{"compound": "gas-phase reaction RhCp(C2H4)2 + H2 → RhH(C2H4)2 + CpH", "method": "ωB97M(2)//PBE0-D3(BJ)", "remark": "not checked against measurements; far from the other functionals", "reaction enthalpy at 298 K [kJ/mol]": 202.6}
{"compound": "Y-doped layered hexagonal GaN (8.33% of cation sites, layers held flat)", "system": "Ga44Y4N48 SQS supercell, one configuration, coherent with wurtzite (0001) at +3% biaxial strain", "method": "r2SCAN meta-GGA", "remark": "not checked against measurements", "lattice constant a [Å]": 3.336, "lattice constant c [Å]": 4.829}
{"compound": "the reaction CH3CN* + O* → CH2CN* + OH* on W(110)", "method": "harmonic transition-state theory on optB88-vdW//rev-vdW-DF2", "remark": "the same calculation in rev-vdW-DF2 missed its lab check on barriers", "log10 of the forward rate constant in s⁻¹ (200 °C, per site at unit coverages)": -6.6, "log10 of the forward rate constant in s⁻¹ (300 °C, per site at unit coverages)": -3.2, "log10 of the forward rate constant in s⁻¹ (400 °C, per site at unit coverages)": -0.9, "log10 of the backward rate constant in s⁻¹ (300 °C, per site at unit coverages)": 10.8}
{"compound": "decomposition of adsorbed C2H5 to adsorbed CH3 and adsorbed CH2 on the Mo(111) surface", "method": "harmonic transition-state theory on optB88-vdW//rev-vdW-DF2", "remark": "the same calculation in rev-vdW-DF2 missed its lab check on barriers", "log10 of the forward rate constant in s⁻¹ (200 °C)": 2.3, "log10 of the forward rate constant in s⁻¹ (300 °C)": 4.2, "log10 of the forward rate constant in s⁻¹ (400 °C)": 5.6, "log10 of the backward rate constant in s⁻¹ (300 °C, per site at unit coverages)": 2.4}
{"compound": "one calcium atom on free-standing monolayer 1H-WS2 with one tungsten vacancy", "method": "rev-vdW-DF2 on r2SCAN+rVV10 geometries", "remark": "not checked against measurements; leaving the opening costs more", "barrier to pass through the sheet from its deepest site [eV]": 1.82}
{"compound": "Si-N bond breaking by H2O (aqueous, Si3N4 cluster model Si(OH)3-NH2)", "system": "competing associative path, not the lowest found, 4 extra explicit waters, pure water", "method": "PBE0-D3(BJ)/SMD//B3LYP-D4", "remark": "this method missed its lab check; ωB97M-V's Si-N barriers are far below those from measured etch rates", "Gibbs energy barrier at 25 °C (largest rise from the reactants or any minimum reached first) [kJ/mol]": 49.9}
{"compound": "(0001) surface of α-quartz (SiO2) with 9.7 geminal silanol groups per nm²", "system": "Cl atom (bonded to Hf; one of 4 alike) of intact adsorbed HfCl4, θ = 0.70 nm⁻²", "method": "r2SCAN on r2SCAN+rVV10 geometries", "Bader charge of Cl (ground state) [e]": -0.62, "Bader charge of Cl (with the core hole, counting its charge) [e]": 0.10, "adsorbate's gain of Bader electrons with the core hole (which overstates the charge transfer)": 0.10, "range of the initial-state Cl 2p3/2 shifts over the like atoms (highest less lowest) [eV]": 0.12}
{"compound": "5-layer WSe2 with AbA BaB AcA BaB AbA stacking", "system": "bottom-up stacking notation, uppercase anions", "method": "r2SCAN+rVV10", "remark": "not checked against measurements", "mean electrostatic potential at layer 5's atoms minus layer 4's (from the bottom) [mV]": -6.8, "electron transfer upward from layer 4 to layer 5 [×10¹² cm⁻²]": 0.11}
{"compound": "hydroxylated (-111) face of monoclinic-phase HfO2 with singly coordinated OH at 2.3 nm⁻² and bridging OH at 2.3 nm⁻²", "system": "band of the bend of OH bonded to two Hf (the higher in wavenumber of 2 such; 3 modes per cell), 1.3 nm² per periodic cell", "method": "r2SCAN+rVV10", "remark": "such values missed their lab check in r2SCAN+rVV10", "harmonic wavenumber (intensity-weighted mean) [cm-1]": 1088, "harmonic wavenumber with D in place of H [cm-1]": 789}
{"compound": "SrNiSn3", "space_group": "I4mm", "system": "crystal structure from r2SCAN", "method": "r2SCAN meta-GGA", "ballistic conductance per area (across the (001) plane) [×10¹⁵ S/m²]": 0.316, "ballistic conductance per area (across the (100) plane) [×10¹⁵ S/m²]": 0.394, "ballistic conductance per area (across the (110) plane) [×10¹⁵ S/m²]": 0.391, "ballistic conductance per area (across the (101) plane) [×10¹⁵ S/m²]": 0.392, "ballistic conductance per area (across the (111) plane) [×10¹⁵ S/m²]": 0.392}
{"compound": "gas-phase dissociative ionization e⁻ + FeCpCl(CO)2 → FeCpCl(CO)⁺ + CO + 2 e⁻", "method": "r2SCAN-D4//ωB97X-D3(BJ)", "remark": "not checked against measurements", "thermochemical threshold energy at 0 K [eV]": 8.98}
{"compound": "β-Si3N4(0001) with 6.0 NH2 and 6.0 NH per nm²", "system": "reaction N-H* + SiH2Cl2 → N-SiHCl2* + H2 (first ligand exchange), 1.50 nm² cell", "method": "RPBE//r2SCAN+rVV10", "remark": "r2SCAN+rVV10 missed its lab check on barriers; other bonds change too", "activation barrier (from the adsorbed state) [eV]": 1.21, "transition-state energy (relative to the separated reactants) [eV]": 1.59, "reverse barrier (from the adsorbed products) [eV]": 1.92, "overall barrier (largest rise from any state to a later one, desorption included) [eV]": 1.59}
{"compound": "costibite CoSbS", "system": "r2SCAN-relaxed structure, a < b < c", "method": "r2SCAN meta-GGA", "remark": "its Fermi surface is small, so slight doping could change this greatly; it has a gap, or nearly one, in some functional, so may be no metal", "ballistic conductance per area (across the (111) plane) [×10¹⁵ S/m²]": 0.0147}
{"compound": "ZB InP", "system": "O_{i} center, neutral charge state", "method": "HSE06 hybrid DFT", "distance from O to P (the nearest P) [Å]": 1.57, "distance from O to In (the nearest In) [Å]": 2.07, "distance from O to In (the 2nd nearest In) [Å]": 2.93, "distance from O to P (the 2nd nearest P) [Å]": 3.31, "distance from O to P (the 3rd nearest P) [Å]": 3.32}
{"compound": "monoclinic ZrO2", "space_group": "P21/c", "system": "N on O's site next to a vacancy of O, in its lowest form at each charge", "method": "r2SCAN meta-GGA", "remark": "not checked against measurements", "relaxation volume (charge +1, Fermi level at the valence band top) [Å³]": 1.0, "relaxation volume (charge +1, Fermi level at the conduction band bottom) [Å³]": 1.2, "slope of the formation energy with tensile biaxial strain in the (001) plane (charge +1, Fermi level at the valence band top) [meV/%]": 22, "slope of the formation energy with tensile strain under uniaxial stress along [100] (charge +1, Fermi level at the valence band top) [meV/%]": 9}
{"compound": "AlH2(N(CH3)3)* → AlH(N(CH3)3)* + H* on Cu(111)", "method": "optB88-vdW//rev-vdW-DF2", "remark": "this method puts whole depositions too far uphill", "reaction energy (each species adsorbed separately) [eV]": 0.03}
{"compound": "reaction 3 Ir(CH2CHCH2)3(g) + 5/3 Si3H8(g) → Ir3Si5(s) + 9 CH3CHCH2(g) + 13/6 H2(g)", "method": "CCSD(T) with measured sublimation enthalpies and rev-vdW-DF2's formation energy of the solid", "reaction enthalpy at 298 K [eV]": -12.03}
{"compound": "HBr/Si(111):CH3, with each top-layer Si bonded to a single CH3", "system": "molecular adsorption, coverage 0.87 nm⁻²", "method": "rev-vdW-DF2//r2SCAN+rVV10", "remark": "not checked against measurements", "adsorption energy (negative if bound) [eV]": -0.13}
{"compound": "gas-phase reaction Al(OMe)3 → AlH(OMe)2 + HCHO", "method": "ωB97M(2)//PBE0-D3(BJ)", "remark": "not checked against measurements", "reaction enthalpy at 298 K [kJ/mol]": 204.5}
{"compound": "gaseous TiF4(OMe2)", "system": "name: (dimethyl ether)tetrafluorotitanium", "method": "binary-encounter-Bethe (BEB) theory on Hartree-Fock orbitals with an ωB97M-V threshold", "remark": "not checked against measurements; Hartree-Fock's electronic state may differ from DFT's", "electron-impact ionization rate coefficient (Maxwellian electrons, kT = 2 eV) [m³/s]": 5.1e-17, "electron-impact ionization rate coefficient (Maxwellian electrons, kT = 3 eV) [m³/s]": 6.7e-16, "electron-impact ionization rate coefficient (Maxwellian electrons, kT = 5 eV) [m³/s]": 7e-15, "electron-impact ionization rate coefficient (Maxwellian electrons, kT = 10 eV) [m³/s]": 5.5e-14}
{"compound": "InGaZnO4 quenched into the amorphous state at 270 K ps⁻¹", "system": "Ga atom (neighbours O at 1.83, 1.85, 1.85 and 1.86 Å; nearest metal Zn at 3.13 Å; 3.06 Å from the defect) at interstitial H (charge 0; as H on metal; nearest metals Zn at 1.7 Å, In at 2.1 Å, Ga at 2.7 Å, Zn at 2.8 Å and Ga at 3.0 Å)", "method": "HSE06 on r2SCAN geometries", "remark": "a learned potential made the glass; the structure isn't a minimum in HSE06; this method's Ga and In couplings were 30 to 70% too small in two measured radicals; the isotropic part lacks core polarization; this form is never the stable one in HSE06", "isotropic ⁶⁹Ga hyperfine coupling [MHz]": -24.9, "principal ⁶⁹Ga hyperfine value (smallest in size) [MHz]": -24.3, "principal ⁶⁹Ga hyperfine value (middle in size) [MHz]": -25.0, "principal ⁶⁹Ga hyperfine value (largest in size) [MHz]": -25.5}
{"compound": "an O vacancy near the interface of amorphous HfO2 on amorphous In3GaZn2O8", "system": "5.5 Å into the amorphous In3GaZn2O8 from interface 2, at a site bonded to 1 Ga + 1 In + 1 Zn, Fermi level at the VBM of amorphous In3GaZn2O8, against O2 molecules", "method": "HSE06 hybrid DFT", "remark": "one site in one model; a nearby site is lower; a lower state of another sort isn't counted; not converged with the cell's size; a lower structure may be missing; not checked against measurements", "formation energy (charge +2) [eV]": -1.74}
{"compound": "clean (100)-oriented TiN surface", "system": "reaction Mo(NtBu)2(NMe2)2 → Mo(NtBu)2(NMe2)* + NMe2* (Mo(NtBu)2(NMe2)2 = bis(tert-butylimido)bis(dimethylamido)molybdenum) at a full inhibitor layer of butylphosphonic acid (bound by BuPO3H2 → PC4H10O3* + ½ H2; 5.6 per nm²), less one molecule per cell,, in-plane cell area 1.78 nm²", "method": "optB88-vdW//r2SCAN+rVV10", "remark": "not checked against measurements; from a constrained structure, not a true saddle", "transition-state energy (relative to the separated reactants) [eV]": 6.29, "activation barrier (from the adsorbed state) [eV]": 7.35, "shift of the transition-state energy by the inhibitor (inhibited less uninhibited surface, each at its best site) [eV]": 8.91}
{"compound": "4H-SiC(0001), with one OH on each top Si atom", "system": "Hf atom (bonded to 4 F, and to 3 O of the surface) of intact adsorbed HfF4, coverage 1.02 per nm²", "method": "HSE06 ΔSCF on r2SCAN+rVV10 geometries", "remark": "its lab check passed, but had no case like this; an idealized termination; its calibration, in a metal, may not carry over; less sure for a transition metal in a compound", "core-level Hf 4f7/2 binding energy (from the vacuum level of the adsorbate-free surface, calibrated to one measured line) [eV]": 22.04}
{"compound": "B2 RuAl", "space_group": "Pm-3m", "method": "HSE06 hybrid DFT", "remark": "not checked against measurements; this method has a lower state, which isn't used", "ballistic conductance per area (across the (001) plane) [×10¹⁵ S/m²]": 1.22, "ballistic conductance per area (across the (110) plane) [×10¹⁵ S/m²]": 1.31, "ballistic conductance per area (across the (111) plane) [×10¹⁵ S/m²]": 1.34, "ballistic conductance per area (mean over all planes) [×10¹⁵ S/m²]": 1.29}
{"compound": "an O vacancy with added S near the interface of amorphous Al2O3 on amorphous InGaZn4O7", "system": "0.2 Å into the amorphous Al2O3 from interface 1", "method": "HSE06 hybrid DFT", "remark": "one site in one model", "net spin moment (charge state +3) [μB]": 1, "length of the S atom's shortest bond, to O (charge state +3) [Å]": 1.569, "intrinsic atomic orbital (IAO) charge of the S atom (charge state +3) [e]": 0.45, "largest Hirshfeld spin of one atom, on S (charge state +3) [μB]": 0.48}
{"compound": "Ga-Zn-O in the amorphous phase (Ga:Zn at. ratio 2:1)", "system": "Zn atom (bonded to 4 O; to 5 O without the defect; 2.57 Å from the defect) at an O vacancy (charge +2; the missing O was bonded to 2 Ga and 2 Zn; nearest metals Ga at 1.8 Å, Zn at 2.3 Å, Zn at 2.6 Å, Ga at 2.6 Å and Zn at 3.0 Å)", "method": "LAK on r2SCAN geometries", "remark": "such values missed their lab check; a learned potential made the glass; includes a lasting rearrangement of the glass", "quadrupole coupling C_Q of ⁶⁷Zn [MHz]": 23.5}
{"compound": "the gas-phase dissociative ionization e⁻ + Mg(OMe) → Mg + OCH3⁺ (rearranged) + 2 e⁻", "method": "ωB97M-V//ωB97X-D3(BJ)", "remark": "not checked against measurements", "thermochemical threshold energy at 0 K [eV]": 9.40}
{"compound": "Pca2₁ HfO2 with 6.25% Sc on cation sites, compensated by vacancies on 1.56% of O sites", "system": "(001) thin film under +1% epitaxial strain, equal biaxial, one Hf30Sc2O63 SQS supercell, single-domain, Cartesian 1 along the longest lattice vector of the polar cell, 3 along +P with fluorite as the zero of polarization", "method": "r2SCAN meta-GGA", "remark": "not checked against measurements", "piezoelectric constant d33,f of a clamped film (along its normal) [pm/V]": -3.80}
{"compound": "gaseous O2CH⁻", "system": "singlet, anion of: the neutral radical of the formato ligand", "method": "ωB97X-D3(BJ)", "C-O bond length [Å]": 1.250, "C-H distance [Å]": 1.135}
{"compound": "ruthenium film strained to the in-plane lattice constant of fcc Co(100)", "system": "2 ML", "method": "r2SCAN+rVV10", "work function [eV]": 5.14, "shortest distance from the first layer to substrate Co [Å]": 2.62, "Bader charge per atom of the first layer [e]": -0.03, "magnitude of the top layer's Hirshfeld spin moment per atom [μB]": 0.12, "top layer's d-band centre relative to the Fermi level [eV]": -1.76}
{"compound": "the reaction CH2C(C)CHO* → CH2C(C)CO* + H* on Ru(10-15)", "method": "harmonic transition-state theory on RPBE//rev-vdW-DF2", "log10 of the forward rate constant in s⁻¹ (200 °C)": 4.8, "log10 of the forward rate constant in s⁻¹ (300 °C)": 6.2, "log10 of the forward rate constant in s⁻¹ (400 °C)": 7.2, "log10 of the backward rate constant in s⁻¹ (300 °C, per site at unit coverages)": 6.9}